Computed values

[PBEsol+U] trigonal SrFeOsO6 in P312 (remark: doubtful: it includes the strain energy of another functional's geometry): enthalpy of mixing ΔH_mix from the P-31m end members SrOs2O6 and SrFe2O6 = -31.81 meV per atom